With r2SCAN+U, we obtain for F4LiV (space group P2/c, no. 13) an electron band mass of 12.00 m0. With r2SCAN+U, we obtain for Ca2MoO6Y (space group C2/m, no. 12) an electron band mass of 1.30 m0. With DFT (r2SCAN), we obtain for Tl2FePd3S6 (space group P-3m1) an electron band mass of 1.40 m0. Calculations on Cl8In2RbTa (space group P2/m, no. 10) with r2SCAN+rVV10 yield an electron band mass of 1.70 m0. Calculations on K2IrCl4F2 (space group C2/m) with DFT (r2SCAN) yield an electron band mass of 6.40 m0. With DFT (r2SCAN), we obtain for Cu2Na2S8Zr3 (space group C2/m, no. 12) an electron band mass of 0.95 m0. Calculations on CuHg2O6Te (space group C2/m, no. 12) with DFT (r2SCAN) yield an electron band mass of 0.24 m0. With DFT (r2SCAN), we obtain for Cl5Li2Sc (space group Cmcm, no. 63) an electron band mass of 2.60 m0. With r2SCAN+rVV10, we obtain for La2Se5Th (space group Pnma, no. 62) an electron band mass of 0.80 m0. With DFT (r2SCAN), we obtain for O9Se3Y2 (space group P63/m, no. 176) an electron band mass of 1.40 m0. With DFT (r2SCAN), we obtain for O12Ru2Sr6Ti (space group C2/m, no. 12) an electron band mass of 1.10 m0. With DFT (r2SCAN), we obtain for B2O6Rb3Sm (space group P-3m1, no. 164) an electron band mass of 0.55 m0.